PBEsol run on Mg2Sc6N [Fm-3m] finished: lowest zone-center optical phonon frequency (negative if imaginary) = 62.08 1/cm
rVV10 run on C14H12N2S4 [No. 2], at 4 GPa (remark: without LO-TO splitting) finished: highest-frequency Γ mode without LO–TO splitting = 3170 1/cm
r2SCAN run on TaCu8 [No. 139] finished: E_f = 0.1 eV atom⁻¹
HSE06 run on MnFe4Al3 [No. 123], -2% uniaxial strain along [001] finished: electronic density of states near the Fermi level (within about 0.2 eV) = 0.280 states/eV per atom, degree of spin polarisation around E_F = -27.64 %, largest on-site spin moment = 4.057 Bohr magnetons, energy relative to the unstrained structure = 17.12 meV per atom, σ (uniaxial, tension positive) = 7.687 GPa
r2SCAN run on RuCoAg2Al6 [No. 156], -2.4% biaxial strain in the (10-10) plane finished: electronic density of states near the Fermi level (within about 0.2 eV) = 0.338 states/eV per atom, energy relative to the unstrained structure = 14.90 meV per atom, mean in-plane normal stress in the tension-positive convention = -6.386 GPa
r²SCAN+rVV10 run on FeRu5Sn6 [No. 12] finished: E_f = -0.1 eV atom⁻¹
r2SCAN run on Nb3BC3 [No. 44] finished: electronic density of states near the Fermi level (within about 0.2 eV) = 0.356 states/eV per atom
r2SCAN run on Ag2CuSn2 [No. 107] finished: mean atomic volume = 20 Å^3/atom